Within r2SCAN+rVV10, polar o-HfO2 (101) (bulk Pmn2_1, free-standing slab, 6 cation layers) (indexed on a 3.4 × 5.1 × 3.8 Å cell, with 1 × (OH⁻ added on the positive face and H⁺ added on the negative face) per 26 Å² cell, faces named by its polarization as cut) (remark: not checked against measurements; the film left that phase as it relaxed, and what it became depends on the search) is found to have a (d_1,2 − d_bulk)/d_bulk for cation planes numbered from the +P face of -4.3 %, a (d_2,3 − d_bulk)/d_bulk for cation planes numbered from the +P face of -1.0 %, a (d_3,4 − d_bulk)/d_bulk for cation planes numbered from the +P face of -0.9 %, a (d_4,5 − d_bulk)/d_bulk for cation planes numbered from the +P face of 0.1 % and a (d_5,6 − d_bulk)/d_bulk for cation planes numbered from the +P face of -1.2 %.

Within r2SCAN+rVV10, an unsupported (112) nanosheet comprising 8 cationic layers of t-ZrO2 (P42/nmc) (indexed with a = 3.6 Å, b = 3.6 Å, c = 5.2 Å, 2 × (O → 2 F) per 37 Å² surface cell on each side) (remark: not checked against measurements) is found to have a surface relaxation of the metal-layer spacing d_1,2 compared with the bulk crystal (first layer outermost, mean of both surfaces) of -3.8 %, a surface relaxation of the metal-layer spacing d_2,3 compared with the bulk crystal (first layer outermost, mean of both surfaces) of 3.3 %, a surface relaxation of the metal-layer spacing d_3,4 compared with the bulk crystal (first layer outermost, mean of both surfaces) of -0.1 % and a surface relaxation of the metal-layer spacing d_4,5 compared with the bulk crystal (first layer outermost, mean of both surfaces) of 1.0 %.

Within r2SCAN+rVV10, an unsupported 6-cation-layer (100) slab cleaved from ferroelectric o-Hf0.5Zr0.5O2 (Pca21) (polar axis along c, alternating Hf and Zr planes, 2 HCl adsorbed per 26 Å² surface cell on each side) (remark: not checked against measurements) is found to have a (d_1,2 − d_bulk)/d_bulk for cation planes numbered from the +P face of 0.7 %, a (d_2,3 − d_bulk)/d_bulk for cation planes numbered from the +P face of 0.3 %, a (d_3,4 − d_bulk)/d_bulk for cation planes numbered from the +P face of 0.1 %, a (d_4,5 − d_bulk)/d_bulk for cation planes numbered from the +P face of 0.3 % and a (d_5,6 − d_bulk)/d_bulk for cation planes numbered from the +P face of 0.9 %.